Simulation summary

crystal & space group & method & result \\
\hline
Bi2RuO6 & C2/m & r2SCAN shifted to the HSE06 gap & 589 nm refractive index 3.05 \\
Cu2NiBr8 & P-1 & r2SCAN+U+rVV10 shifted to the HSE06 gap & 589 nm refractive index for polarization 33° off the c-axis 2.03; RI at 589 nm (vibration direction 32° from b) 1.87; principal refractive index at 589 nm (29° from a) 3.26 \\
C14H15Cl2N3Zn & P-1 & r2SCAN+rVV10 shifted to the HSE06 gap & 589 nm refractive index 2.95 \\
SrCrN2 & P2_1/c & r2SCAN shifted to the HSE06 gap & 589 nm refractive index 2.57 \\
Rb2U2SnTe6 & C2/m & r2SCAN+rVV10 shifted to the HSE06 gap & 589 nm refractive index 1.78 \\
AgZn2WO6 & C2/m & r2SCAN shifted to the HSE06 gap & 589 nm refractive index 2.03 \\
Li3HfV2Se6 & C2/m & r2SCAN shifted to the HSE06 gap & principal refractive index at 589 nm (30° from a) 2.64; 589 nm refractive index for polarization 30° off the c-axis 2.72; RI at 589 nm (vibration direction 28° from b) 3.14 \\
Cs5N2I4 & P2/m & r2SCAN+rVV10 shifted to the HSE06 gap & principal refractive index at 589 nm (32° from a) 1.89; 589 nm refractive index for polarization 30° off the c-axis 1.90 \\
K4PtAs2 & R-3m & r2SCAN+rVV10 shifted to the HSE06 gap & 589 nm refractive index 1.53 \\
In2UBr6 & P2_1/c & r2SCAN+U shifted to the HSE06 gap & 589 nm refractive index for polarization 15° off the c-axis 2.10; principal refractive index at 589 nm (19° from a) 2.12 \\
beta-FeSe & P4/nmm & r2SCAN+rVV10 shifted to the HSE06 gap & refractive index perpendicular to the c axis at 589 nm 3.79; refractive index along the c axis at 589 nm 2.61 \\
BaYFe2O5 & P4/mmm & r2SCAN+U shifted to the HSE06 gap & 589 nm refractive index 1.87 \\
Pb2UCl8 & C2/m & r2SCAN+rVV10 shifted to the HSE06 gap & principal refractive index at 589 nm (17° from a) 1.97 \\
Na2TlOsBr8 & P2/m & r2SCAN+rVV10 shifted to the HSE06 gap & 589 nm refractive index 1.99 \\
TlTcH2Cl8 & C2/m & r2SCAN+rVV10 shifted to the HSE06 gap & 589 nm refractive index 2.27 \\
In2TaBr8 & P-1 & r2SCAN+rVV10 shifted to the HSE06 gap & 589 nm refractive index 1.70 \\